First-principles data

According to PBEsol, the band of the symmetric Ru-C stretch of CH bonded to two C and Ru (one mode per cell) at the reacting site before the step O-Ru(C5H5)* + H2O → O-Ru(OH)* + CpH (earlier: RuCp2 binds at O-H and loses Cp as CpH) on (101)-oriented alpha-cristobalite SiO₂ with 4.9 Q3 Si-OH surface sites per nm² (in-plane cell area of 1.6 nm²) (remark: such values missed their lab check in r2SCAN+rVV10; less sure, as it couples to atoms that were held) has a harmonic wavenumber of 439 cm-1.